| compound | symmetry | system | method | remark | result |
|---|---|---|---|---|---|
| Mg3 Mn1 Te4 | P4̄m2 | neutral point defect v_Mg, Wyck. 2f, frac. coords [0.5, 0.5, 0.25], Mg-rich regime | r2SCAN+rVV10 | - | formation energy 4.3 eV |
| MgAl₂S₄ (magnesium thioaluminate) | Pnma | (100) surface plane, Mg-terminated, with 2 S beneath | r2SCAN | - | surface energy 0.6 J/m2 |
| Au2 Ba1 S4 Sn1 | C222₁ | point defect La_Ba, in the growth limit that most favours this defect | r2SCAN+rVV10 with HSE06 band edges | further charges may be stable | formation energy with Fermi level at valence band top (charge +1) 0.38 eV; formation energy with Fermi level at valence band top (charge -1) 2.68 eV |
| ordered Hf₀.₅Zr₀.₅Au | P4mm | - | r2SCAN | - | states at Fermi level with spin-orbit coupling 0.52 per eV per atom |
| anatase titanium dioxide | I4₁/amd | (F_O–v_Ti) defect complex | HSE06 | the host may rearrange around F_O–v_Ti(+2); shallow levels aren't counted | highest stable charge 2 e |
| ordered BaSe₀.₂₅S₀.₇₅ | Cmmm | point defect F_S, Wyck. 4e, frac. coords [0.25, 0.25, 0] | r2SCAN+rVV10 with HSE06 band edges | further charges may be stable | transition level above valence band (+1/0) 2.96 eV; transition level below conduction band (+1/0) 0.04 eV |
| NiAs-type titanium monoselenide(101̄1) | - | terminated by half a plane of Ti, with Se beneath | r2SCAN | - | work function 3.1 eV |
| KYGeS4 | P21 | (10-4) surface, ending in K (out of K2Y2) over S, half a plane of K2Y2, Ge, 3 S, S, 3 S, Ge, KY2 (out of K2Y2) and Ge, from the bulk band edges | r2SCAN+rVV10 | - | electron affinity 1.4 eV |